Crystal; Symmetry; Method; Result
PdSe6Ta2; #9; r²SCAN+rVV10; "sliding barrier ΔE_slide 0.72 meV/Å^2; interlayer sliding barrier (at the harder gap if there are two) 0.72 meV/Å^2"
Al16Cu16O41Si4; #8; r²SCAN+U+rVV10; "sliding barrier ΔE_slide 2.68 meV/Å^2; interlayer sliding barrier (at the harder gap if there are two) 2.68 meV/Å^2"
beta-gallium(II) selenide; -; r²SCAN+rVV10; sliding barrier ΔE_slide 1.26 meV/Å^2
GeAs; P-6m2; vdW-DF-cx; "sliding barrier ΔE_slide 2.13 meV/Å^2; interlayer sliding barrier (at the harder gap if there are two) 2.13 meV/Å^2"
Cs6OSn; #12; r2SCAN meta-GGA; "sliding barrier ΔE_slide 1.11 meV/Å^2; interlayer sliding barrier (at the harder gap if there are two) 1.11 meV/Å^2"
2H-WS2; P63/mmc; r²SCAN+rVV10; "sliding barrier ΔE_slide 2.65 meV/Å^2; interlayer sliding barrier (at the harder gap if there are two) 2.65 meV/Å^2"
Cl2Cu3H6MgO6; #164; r²SCAN+U+rVV10; "sliding barrier ΔE_slide 32.97 meV/Å^2; interlayer sliding barrier (at the harder gap if there are two) 32.97 meV/Å^2"
SrCaN; R-3m; vdW-DF-cx; "sliding barrier ΔE_slide 0.69 meV/Å^2; interlayer sliding barrier (at the harder gap if there are two) 1.09 meV/Å^2"